First-principles data

* amorphous SiO2 surface with an OH density of 4.1 nm⁻², reaction O-H* + Ru(tmm)(CO)3 → O-Ru(CO)3(tmm·H)* (Ru(tmm)(CO)3 = tricarbonyl(trimethylenemethane)ruthenium) at a full inhibitor layer of tris(dimethylamino)(methyl)silane (bound by SiMe(NMe2)3 + H* → SiC5H15N2* + C2H7N; 1.4 per nm²), less one molecule per cell,, simulation cell cross-section 1.45 nm²: ωB97M-V//r2SCAN+rVV10 (remark: not checked against measurements; one patch of a glass that a learned potential made; the slab has a lower form) transition-state level, with the zero of energy at the separated reactants 0.31 eV, activation barrier relative to the adsorbed state 1.16 eV, change in transition-state energy due to the inhibitor (inhibited − uninhibited, most favorable site on each) 0.18 eV, energy change of reaction from isolated reactants to adsorbed products -1.36 eV